DFT results

Within r²SCAN, Mg3Pt4Al7 in C2/m is found to have an absorption cross section per unit volume of a small sphere in water from 400 to 700 nm of 17 μm²/μm³ and an absorption cross section per unit volume of a small sphere in water from 700 to 1350 nm of 3.2 μm²/μm³.
Ca3Pd2Sb2 in Pbcm was studied in r²SCAN, where its minimum Pd–Sb interatomic distance equals 2.69 Å, its minimum Ca–Pd interatomic distance equals 2.97 Å and its minimum Ca–Sb interatomic distance equals 3.16 Å.
CaNiSn in C2/m was studied in r²SCAN, where its E_form equals -0.49 eV atom⁻¹.
Within r2SCAN shifted to the HSE06 gap, Eu(OH)Br in C2/m is found to have a refractive index extrapolated to infinite wavelength of 1.81, an ε_∞ of 3.28, an optical constant n at 589 nm of 1.88, a long-wavelength refractive-index anisotropy of 0.010, a birefringence at 589 nm of 0.018 and an absorption threshold for vertical transitions at α = 1 μm⁻¹ of 3.16 eV.
TiNiZn2 in F-43m was studied in r²SCAN, where its stiffness coefficient c11 equals 177 GPa, its stiffness coefficient c12 equals 133 GPa and its stiffness coefficient c44 equals 97.8 GPa.
Within r²SCAN, Mg₂Ir₄In₂B in I4/mmm is found to have an absorption cross section per unit volume of a small sphere in water from 400 to 700 nm of 18 μm²/μm³ and an absorption cross section per unit volume of a small sphere in water from 700 to 1350 nm of 7.8 μm²/μm³.
Within r²SCAN, MoRh₄Zn₃ in P4/mmm is found to have a stiffness coefficient c11 of 330 GPa, a stiffness coefficient c12 of 125 GPa, a stiffness coefficient c13 of 195 GPa, a stiffness coefficient c33 of 261 GPa, a stiffness coefficient c44 of 95.7 GPa and a stiffness coefficient c66 of 63.6 GPa.
Ca₁₁Mn₂N₁₀ in Cm was studied in HSE, where its calculated energy band gap equals 1.53 eV.